Calculated properties

spinel CdIn$_{2}$O$_{4}$ (space group Fd$\bar{3}$m) by MACE-MPA-0 (machine-learned potential) → frequency of the lowest Γ-point optical mode (negative values denote imaginary frequencies) 78.86 cm^-1
Mn6IrNiN2 (space group P4/mmm) by GGA-PBEsol → mean density of states in a window of roughly ±0.2 eV centred on E$_{F}$ 1.228 states/eV per atom